1. In5Sr4Y (space group P4/mmm): r2SCAN reflectance dip wavelength 520 nm, reflectance R(λ_dip) 56 %
2. Ta2NiTe6 (space group C2/m): r²SCAN+rVV10 reflectance dip wavelength 480 nm, reflectance R(λ_dip) 35 %
3. PdPtV2 (space group P4/mmm): r2SCAN reflectance dip wavelength 680 nm, reflectance R(λ_dip) 57 %
4. Tb4HfAl15 (space group R-3m): r2SCAN reflectance dip wavelength 570 nm, reflectance R(λ_dip) 56 %
5. C3MgY3 (space group Pmma): r²SCAN+rVV10 reflectance dip wavelength 550 nm, reflectance R(λ_dip) 31 %
6. O6Ra2ReSc (space group Fm-3m): r2SCAN reflectance dip wavelength 710 nm, reflectance R(λ_dip) 3 %
7. O2Os (space group Pa-3): r2SCAN reflectance dip wavelength 430 nm, reflectance R(λ_dip) 0.0 %
8. RbAcAu2Sb2 (space group P-3m1): r²SCAN+rVV10 reflectance dip wavelength 510 nm, reflectance R(λ_dip) 31 %
9. Al4Ca2Cu3Zn (space group P-4m2): r2SCAN reflectance dip wavelength 530 nm, reflectance R(λ_dip) 59 %
10. CaGaPt2Sc (space group I-4m2): r2SCAN reflectance dip wavelength 440 nm, reflectance R(λ_dip) 34 %
11. AsLa2Pd2Sb (space group P-6m2): r2SCAN reflectance dip wavelength 480 nm, reflectance R(λ_dip) 39 %
12. Pt4Ti3Zn2 (space group C2/m): r2SCAN reflectance dip wavelength 420 nm, reflectance R(λ_dip) 44 %